At the DFT (PBEsol) level, PbSb2O6-type SrSb₂O₆ [P-31m, no. 162] (under uniaxial strain of -3% in the [0001] direction) shows an average lateral strain of 0.503 %.

At the DFT (PBE) level, CsK₂ScV₂O₈ [P-3m1, no. 164] (under uniaxial strain of -2% in the [11-20] direction) shows an average lateral strain of 0.569 %.